First-principles data

the reaction Mo((CH3)3CN)2(N(CH3)2)2* → Mo((CH3)3CN)(N(CH3)2)2* + (CH3)3CN* on Mo(321) precovered with 5.4 Al per nm², 1.67 nm² cell by rev-vdW-DF2 (remark: this method missed its lab check on clean surfaces' barriers) => reaction barrier measured from the adsorbed reactant 0.20 eV, energy of the activated complex relative to the reactant in the gas phase -2.77 eV
a-In–Ga–Zn–O with cation ratio In:Ga:Zn = 3:2:1, Zn atom (bonded to 4 O; 3.53 Å from the defect) at an O vacancy (charge +2; the missing O was bonded to 1 In and 2 Ga; nearest metals In at 2.3 Å, Ga at 2.3 Å, Ga at 2.4 Å, In at 2.9 Å and In at 3.4 Å) by HSE06 on r²SCAN geometries (remark: such values missed their lab check; a learned potential made the glass; includes a lasting rearrangement of the glass) => ⁶⁷Zn quadrupole coupling constant (C_Q) 23.8 MHz
tetragonal rutile tin dioxide, calcium-for-tin substitution, charge +1, spin 3/2, about Cs symmetry, nucleus: Ca with 6 O at 2.16 to 2.36 Å, part of the defect, 2.29 Å from the atom with the most spin by PBEsol on HSE06 geometries (remark: the ground state is unsure; not a gapped ground state in this method; the isotropic part lacks core polarization) => ⁴³Ca Fermi contact coupling 1.98 MHz, anisotropic ⁴³Ca hyperfine constant b (A∥ = a + 2b) -0.04 MHz
amorphous gallium-zinc oxide (2:1 Ga:Zn), O atom (bonded to 3 Ga and 1 Zn; 2.40 Å from the defect) at an O vacancy with one H 3.0 Å away (charge -1; as H on metal; the missing O was bonded to 2 Ga and 2 Zn; the metals nearest to the vacant site are Ga at 1.1 Å, Ga at 1.7 Å, Zn at 2.5 Å, Ga at 3.2 Å and Zn at 3.4 Å) by HSE06 on r²SCAN geometries (remark: such values missed their lab check; a learned potential made the glass; metals trap two of the electrons; includes a lasting rearrangement of the glass) => ¹⁷O C_Q 2.60 MHz